Computed values

InAl2P3 (Cc, #9), arsenic dopant on a phosphorus site (site 3 of 3), 1 out of 24 by HSE (remark: doubtful: the cell isn't fully relaxed) → ΔE_sub 0.17 eV
La8AsSe4S3 (R-3m, #166), yttrium dopant on a lanthanum site (next to 3 S and 3 Se), 1 out of 16 by DFT-LDA (remark: doubtful: it includes the strain energy of another functional's geometry) → ΔE_sub 0.36 eV
Sr2H3NO6 (P-62m, #189), barium dopant on a strontium site, 1 out of 4 by r²SCAN → ΔE_sub 0.31 eV
α-As2Te3, boron dopant on a tellurium site (site 3 of 3), 1 out of 18 by r²SCAN+D3(BJ) (remark: doubtful) → ΔE_sub 2.76 eV
3R beta-CuCNS (R3m), Ga substituting for C, 1 in 8 by MACE-MPA-0 (machine-learned potential) → ΔE_sub 1.13 eV
Zr3GeO8 (I-42m, #121), silver dopant on a germanium site, 1 out of 4 by GGA-PBEsol → ΔE_sub 7.84 eV
stannite Cu2HgGeS4, platinum dopant on a copper site, 1 out of 8 by TM (remark: doubtful: it includes the strain energy of another functional's geometry) → ΔE_sub 1.75 eV
Hg2SSe (I-42d), As substituting for Se, 1 in 10 by r²SCAN+D3(BJ)-ATM+SOC → ΔE_sub 1.29 eV
CaBi2TiO6 (R3, #146), antimony dopant on a bismuth site (3-fold site), 1 out of 6 by r²SCAN → ΔE_sub -0.05 eV
Hg3ZnTe4 (R3m, #160), vanadium dopant on a zinc site, 1 out of 4 by r²SCAN+rVV10 (remark: doubtful: it includes the strain energy of another functional's geometry) → ΔE_sub 0.72 eV
L10 AuCu (P4/mmm, #123), indium dopant on a copper site, 1 out of 16 by PET-OMAD-S (machine-learned potential) (remark: doubtful: it relaxed to a cell whose proportions differ from the given one's by over 8%) → ΔE_sub 0.03 eV
SnGeSi10 (P3m1, #156), indium dopant on a tin site, 1 out of 4 by r²SCAN (remark: doubtful) → ΔE_sub 0.18 eV